Calculated properties

When the band of the antisymmetric deformation of CH3 bonded to Al (4 modes per cell) at the reacting site after the step Si-H* + AlMe3 → Si-AlMe2* + CH4 on hydrogen-terminated silicon (100)-(2×1) with one hydrogen atom at each end of every dimer (supercell cross-section 1.2 nm²) is calculated with PBEsol (remark: not checked against measurements; the product may have lower forms), the integrated IR absorption intensity per cell, polarised along the surface normal is 4.7 km/mol. When the band of the rock of NH2 bonded to Si (the lower in wavenumber of 2 such; one mode per cell) at the reacting site after the step N-MoF5* + N2H4 → N-MoF4(NHNH2)* + HF (earlier: MoF6 binds at N-H and loses F as HF; one surface proton had also moved) on (0001)-oriented β-Si3N4 with 6.0 NH2 and 6.0 NH surface species per nm² (supercell cross-section 1.5 nm²) is calculated with PBEsol (remark: not checked against measurements; the product may have lower forms), the integrated IR absorption intensity per cell, polarised along the surface normal is 0.5 km/mol. We ran PBEsol on the band of the O-H stretch of hydrogen-bonded OH bonded to Si (2 modes per cell) at the reacting site before the step Hf-O-H* + ZnEt2 → Hf-O-ZnEt* + C2H6 (earlier: HfCl4 binds at O-H and loses Cl as HCl, then H2O replaces the grafted group's Cl with OH, releasing HCl (three times)) on (101) surface of α-cristobalite SiO2 with 4.9 Q³ silanols/nm² (supercell cross-section 1.6 nm²) (remark: not checked against measurements) and found that its integrated IR absorption intensity per cell, polarised along the surface normal is 530 km/mol. When the band of the antisymmetric C-H stretch of CH3 bonded to Si (2 modes per cell) at the reacting site after the step SiH3CH3(g) → SiH2CH3* + H* (at the two atoms of one dimer (bare Si and bare Si)) on 2×1 reconstruction of clean Si0.5Ge0.5(001) (supercell cross-section 2.5 nm²) is calculated with PBEsol (remark: not checked against measurements; the product may have lower forms; rough, from few k-points), the sum of the two in-plane components of the infrared intensity per cell is 4.4 km/mol. When the band of the C-H stretch of CH3 bonded to three Mo (the 3rd highest in wavenumber of 3 such; one mode per cell) at the reacting site after the step InMe3 → InMe2* + Me* on pristine Mo(110) (supercell cross-section 1.1 nm²) is calculated with PBEsol (remark: not checked against measurements; the product may have lower forms), the integrated IR absorption intensity per cell, polarised along the surface normal is 1.4 km/mol. We ran PBEsol on the band of the Sn-O stretch of OH bonded to Sn (one mode per cell) at the reacting site after the step O-SnMe3* + H2O → O-SnMe2(OH)* + CH4 (earlier: SnMe4 binds at O-H and loses Me as CH4) on a-InGaZnO4 (6.9 OH/nm²) (supercell cross-section 1.2 nm²) (remark: not checked against measurements; one small patch, and a learned potential made the glass; another conformer than in r2SCAN+rVV10; the product may have lower forms) and found that its integrated IR absorption intensity per cell, polarised along the surface normal is 0.1 km/mol. When the band of the O-H stretch of hydrogen-bonded OH bonded to three Al (the higher in wavenumber of 2 such; one mode per cell) at the reacting site after the step O-H* + HfCl4 → O-HfCl3* + HCl on surface-hydroxylated α-Al2O3(1-102) with both non-bridging (4.1 nm⁻²) and bridging (4.1 nm⁻²) OH (supercell cross-section 1.2 nm²) is calculated with rev-vdW-DF2 (remark: not checked against measurements; the product may have lower forms), the integrated IR absorption intensity per cell, polarised along the surface normal is 99 km/mol. We ran PBEsol on the band of the antisymmetric Si-Cl stretch of Cl bonded to Si (one mode per cell) at the reacting site after the step SiCl4 → SiCl3* + Cl* on m-HfO2(-111) surface without adsorbates (supercell cross-section 1.3 nm²) (remark: not checked against measurements; the product may have lower forms; rough, from few k-points) and found that its sum of the two in-plane components of the infrared intensity per cell is 320 km/mol. When the band of the in-plane vibration of H bonded to three Ru (the higher in wavenumber of 2 such; one mode per cell) at the reacting site after the step RuCp2 → C10H9Ru* + H* (RuCp2 dissociates at a C-H bond of a ring) on Ru(0001) with 0.25 ML of O in hcp hollows, (2×2) (supercell cross-section 1.0 nm²) is calculated with rev-vdW-DF2 (remark: not checked against measurements; the product may have lower forms), the integrated IR absorption intensity per cell, polarised along the surface normal is 0.1 km/mol.